Compound & System & Functional & Remark & Result \\
\hline
amorphous indium gallium zinc oxide with an atomic ratio of In:Ga:Zn = 2:1:1 & O atom (neighbours Ga at 1.87 Å (which has 5 O), In at 2.21 Å (6 O), In at 2.24 Å (6 O), Zn at 2.26 Å (4 O)), pristine, quenched model 3, 1 eV broadening, energies calibrated against the measured ZnO peak & r2SCAN with a full core hole & such values missed their lab check; a learned potential made the glass & X-ray absorption onset E$_{onset}$ at the O K edge (0.25 Mb criterion) 531.93 eV; O K-edge XAS intensity-weighted average energy (IWAE, 528–548 eV) 538.61 eV; O K-edge XAS peak position (1st of 3 peaks) 534.0 eV; O K-edge photoabsorption peak location (no. 2 of 3) 539.7 eV; O K-edge absorption peak energy (3rd of 3 peaks) 542.6 eV \\
CN adlayer on Si-terminated Mo$_3$Si(110) & slab cell with a surface area of 1.35 nm² & rev-vdW-DF2 & the surface itself rearranges; at best metastable in rev-vdW-DF2; may be far too high, as forms that rebuild the surface were set aside & work function of the adsorbate-covered surface at 13.3 per nm² 8.06 eV; mean Bader partial charge summed over each adsorbate, at 13.3 adsorbates per square nanometer -1.09 e \\
wurtzite AlN(0001) film sandwiched between Ti-terminated TiC(111) electrodes under short-circuit conditions & 8-cation-layer monodomain film, abrupt interfaces, NaCl-type TiC strained to match & LDA on r2SCAN+rVV10 geometries & the same calculation in HSE06 missed its lab check & electron injection barrier at the electrode from which the polarization points away 1.84 eV; electron barrier Φ$_e$ at the interface with positive bound polarization charge 2.53 eV; Schottky barrier for holes Φ$_{Bp}$ (P away from the contact) 2.50 eV; Φ$_p$ (P pointing toward the interface) 1.81 eV \\
hydroxylated m-ZrO$_2$($\bar{1}$11) with 4.5 bridging OH/nm² & reaction [C4H8O]H* + Ru(EtCp)2 → [C4H8O]Ru(EtCp)* + EtCpH (Ru(EtCp)2 = bis(ethylcyclopentadienyl)ruthenium) at a full inhibitor layer of butanal (bound by butanal + H* → C4H9O*; 3.0 per nm²), less one molecule per cell,, 1.33 nm² periodic slab, gas held at 10 Pa & transition-state theory on r2SCAN+rVV10 & not checked against measurements; an unconfirmed saddle; the separated products may be too high; with estimated vibrations & log10 of the net rate per site in s⁻¹ at 150 °C, ignoring competing reactions -20.7; log10 of the net rate per site in s⁻¹ at 250 °C, ignoring competing reactions -17.1; log10 of the net rate per site in s⁻¹ at 350 °C, ignoring competing reactions -14.6 \\